Simulation summary

CoPSb (P21/c) by HSE06+SOC -> undoped Seebeck coefficient at 300 K in the density-of-states scattering model 330 μV K⁻¹, undoped Seebeck coefficient at 600 K in the density-of-states scattering model 223 μV K⁻¹, undoped Seebeck coefficient at 900 K in the density-of-states scattering model 178 μV K⁻¹
Ni2O6SbSc (R3) by PBEsol+U -> ε_∞ 4.79, ionic dielectric constant ε_ion 8.11, index of refraction 2.19, refractive index anisotropy (Δn) 0.022, R (below E_g) 0.139, electronic contribution to the polarizability 14.5 Å³ per formula unit
CrNa2Se6Ti2 (P-1) by DFT-r2SCAN -> r.m.s. amplitude of vibration of sodium parallel to the a axis at 298 K 0.158 angstrom, √⟨u_b²⟩ of Na at 298 K 0.154 angstrom, u_rms of Na along c at 298 K 0.130 angstrom, r.m.s. amplitude of vibration of chromium parallel to the a axis at 298 K 0.087 angstrom, √⟨u_b²⟩ of Cr at 298 K 0.087 angstrom, u_rms of Cr along c at 298 K 0.101 angstrom
La2MgO6Pd (P21/c) by DFT-r2SCAN -> first moment of the normalized lanthanum partial phonon density of states 130 cm⁻¹, first moment of the normalized magnesium partial phonon density of states 344 cm⁻¹, first moment of the normalized palladium partial phonon density of states 272 cm⁻¹, first moment of the normalized oxygen partial phonon density of states 403 cm⁻¹
Ag2BeGeSe4 (I-4), free holes by r²SCAN+SOC (remark: The undoped crystal's own electrons and holes change the coefficient by 10 μV/K or more up to 10¹⁸ per cm³ at 900 K, and the second set's often at heavier doping and lower temperature too. Those values hang on the gap, and on giving electrons and holes the same relaxation time. r2SCAN usually makes a gap too narrow. HSE06 gives these bands a gap of 1.63 eV) -> S at carrier concentration 1e+18 cm⁻³ and T = 900 K 719 μV K⁻¹, S at carrier concentration 1e+19 cm⁻³ and T = 900 K 556 μV K⁻¹, S at carrier concentration 1e+20 cm⁻³ and T = 900 K 362 μV K⁻¹, S at carrier concentration 1e+21 cm⁻³ and T = 900 K 181 μV K⁻¹
CuScSeSrTe2 (Cmcm), T = 300 K by r²SCAN+rVV10 -> phonon thermal conductivity (κ_ph) 2.3 W/m-K, lattice thermal conductivity κ_pure of isotopically pure material 2.3 W/m-K, κ_ph with boundary scattering for 100 nm grains 1.8 W/m-K, thermal diffusivity due to phonons 1.5 mm²/s, constant-volume heat capacity 1.57 MJ/(m³ K), anharmonic phonon linewidth as a percentage of phonon frequency (weighted by heat capacity) 2.8
Pd2B (Pnnm) by DFT-r2SCAN (remark: without LO-TO splitting) -> highest phonon wavenumber at q = 0 (without LO–TO splitting) 572 cm⁻¹
Al2SeS2 (I41md) by r²SCAN and r²SCAN+rVV10 -> maximum polar-mode LO frequency ω_LO 528 cm⁻¹